Calculated properties

transition-state theory on r2SCAN+rVV10 run on amorphous SiO2 with 4.1 OH per nm², carrying the product of O-H* + RuCp2 → O-Ru(C5H5)* + CpH, H2 adsorbed, surface cell area 1.45 nm², p = 10 Pa (remark: not checked against measurements; one patch of a glass that a learned potential made; the precursor's own reaction is doubtful; the slab has a lower form) finished: log10 of the equilibrium fractional coverage by the intact molecule, ignoring reactions (250 °C) = -7.2